## amorphous Ge19Te31Se50
r2SCAN+rVV10 results
remark: a learned potential made the glass
mass density: 4.719 g/cc
elastic modulus: 15.5 GPa
mean coordination number ⟨r⟩: 2.43
mean bond length: 2.494 angstrom
formation energy per atom (E_form): -0.0663 eV per atom

## amorphous 73.4SiO2·13.3Al2O3·13.3Li2O
r2SCAN+rVV10 results
remark: a learned potential made the glass
mass density: 2.384 g/cc
elastic modulus: 76.4 GPa
⟨CN_cation⟩: 4.00
mean bond length: 1.741 angstrom
formation energy per atom (E_form): -2.95 eV per atom

## amorphous 97.4SiO2·2.6Al2O3
a learned potential results
mass density: 2.218 g/cc
atom density: 66.64 atoms/nm³
⟨CN_cation⟩: 3.993

## amorphous Si0.72B0.28O0.726N0.756
r2SCAN+rVV10 results
remark: a learned potential made the glass
mass density: 2.562 g/cc
elastic modulus: 135 GPa
⟨CN_cation⟩: 3.66
mean bond length: 1.632 angstrom
formation energy per atom (E_form): -1.81 eV per atom